DFT results

r2SCAN run on amorphous In-Ga-Zn oxide (In:Ga:Zn = 4:2:3), 10 non-hydroxyl O atoms (those within 4 Å of the defect) at interstitial H (charge -1; as a hydroxyl; nearest metals Zn at 2.5 Å, In at 2.5 Å, In at 2.5 Å, In at 2.7 Å and Zn at 2.9 Å) (remark: not checked against measurements; a learned potential made the glass; it may ionize in a larger cell; metals trap two of the electrons, and in HSE06 such forms are almost never as stable as charge +1; without the cell's charged background, about 0.2 eV higher per unit of positive charge) finished: mean initial-state O 1s binding-energy shift (relative to the same atoms without the defect) = -0.13 eV
HSE06 run on an O vacancy with added 2 H near the interface of monoclinic HfO2(001) on amorphous SiO2, 1.5 Å into the monoclinic HfO2 from interface 1 (remark: one site in one model; not checked against measurements) finished: binding energy (positive if bound) relative to 2 free H atoms (charge +2 before and after) = 6.12 eV, binding energy (positive if bound) relative to 2 free H atoms (charge +1 before and after) = 4.83 eV, binding energy (positive if bound) relative to 2 free H atoms (charge 0 before and after) = 5.97 eV, binding energy (positive if bound) relative to 2 free H atoms (charge -1 before and after) = 6.26 eV, binding energy (positive if bound) relative to 2 free H atoms (charge -2 before and after) = 6.66 eV, binding energy (positive if bound) relative to 2 free H atoms (Fermi level at mid-gap of monoclinic HfO2) = 6.12 eV
r2SCAN run on amorphous InGaZnO4, Zn atom (bonded to 4 O; 3.17 Å from the defect) at an O vacancy holding two H (charge 0; as two H on metals; the missing O was bonded to 2 In and 1 Zn; nearest metals In at 2.0 Å, In at 2.4 Å, Zn at 3.2 Å, Ga at 3.3 Å and Ga at 3.6 Å) (remark: such values missed their lab check; a learned potential made the glass) finished: quadrupole coupling C_Q of ⁶⁷Zn = 35.5 MHz, field-gradient asymmetry η = 0.62
PBEsol ΔSCF on r2SCAN+rVV10 geometries run on bare tetragonal W2N(001), of the β-Mo2N type, surface W atom (bonded to 3 N; 0.3 Å below the surface's top heavy atom; one of 8 alike) (remark: its lab check passed, but had no case like this; the surface is metastable, as it has a lower form; its calibration, in a metal, may not carry over) finished: core-level W 4f7/2 binding energy (from the Fermi level, calibrated to one measured line) = 31.91 eV
LDA run on gallium and niobium co-doped HfO2, monoclinic P21/c polymorph, 12.5% and 12.5% of cation sites respectively, unstressed, disorder represented by a single Hf24Ga4Nb4O64 quasirandom cell (remark: not checked against measurements) finished: shortest edge of the pseudocubic cell = 5.008 Å, middle edge of the pseudocubic cell = 5.064 Å, longest edge of the pseudocubic cell = 5.218 Å
r2SCAN run on zinc blende AlN with Nd on 16.7% of the cation sites, stress-free, one quasi-random Al40Nd8N48 cell (remark: not checked against measurements) finished: energy relative to the wurtzite phase = 64.9 meV per formula unit
HSE06 (relaxed in HSE06) run on interstitial O2 molecule in a-GaZnO with Ga:Zn = 1:5, at a site next to a void, relaxing in charge state 0 to triplet O2 with one O–Zn bond of 2.49 Å and the other O not bonded to any metal (remark: a learned potential made the glass; not checked against measurements, and a related check on crystals missed; one site in one model) finished: effective correlation energy U = 0.08 eV
one-shot HSE06 on r2SCAN+rVV10 orbitals and geometries run on substrate-free HfO2 film with a thickness of 5 cation layers, cut parallel to the (111) plane of the polar Pca21 crystal, polarized along c, with F⁻ adsorbates on the positive surface and fluorine substituted for oxygen on the negative, each at a coverage of 1 per 45 Å² (remark: not checked against measurements) finished: surface energy (mean of both faces, relative to the crystal and free HF and H2O at 0 K) = 0.79 J/m2, energy relative to the bulk monoclinic (P21/c) phase and free HF and H2O at 0 K = 292.3 meV per cation, energy of the crystal that it was cut from relative to the bulk monoclinic (P21/c) phase = 71.9 meV per cation, energy change from the bare film (per pair of charges put on the faces, taking up HF and giving off H2O, negative if favorable) = -3.199 eV, change in ionisation energy from the bare film (from the bulk band edge, mean of both faces) = 0.21 eV
LAK + Landauer transport run on junction with 6 atomic layers of NaCl-type TiN(001) sandwiched between bcc Mo(110) electrodes, layers named in order from the bottom, domain matching 7:5:7 in surface cells, strain within 2.6%, close-packed rows offset in azimuth by 9° then 9° relative to the preceding layer (remark: the same calculation in r2SCAN missed its lab check on sharp joins of pure metals; an idealized interface) finished: specific resistance = 1.54 fΩ m², mean electron reflection probability = 64.4 %, Landauer conductance per area = 0.4173 ×10¹⁵ S/m²
rev-vdW-DF2 run on SiI3N(CH3)2 adsorbed on Si-terminated C54-TiSi2(111) (remark: this method missed its lab check on binding energies) finished: harmonic free energy of adsorption at 10 Pa (200 °C) = 0.56 eV, harmonic free energy of adsorption at 10 Pa (300 °C) = 0.85 eV, harmonic free energy of adsorption at 10 Pa (400 °C) = 1.14 eV
HSE06 run on wurtzite GaN with Gd on 8.33% of the cation sites, stress-free, one quasi-random Ga44Gd4N48 cell (remark: not checked against measurements) finished: static permittivity perpendicular to c (at fixed strain) = 9.89, static permittivity along c (at fixed strain) = 11.33
r2SCAN+rVV10 run on Si(100) (2×1) reconstructed surface with every dimer atom capped by one H, HfCl4 adsorbed on a full inhibitor layer of butylphosphonic acid (bound by BuPO3H2 + H* → PC4H10O3* + H2; 5.1 per nm²), slab cell with a surface area of 1.18 nm² (remark: not checked against measurements) finished: molecular adsorption energy (negative if bound) = -0.43 eV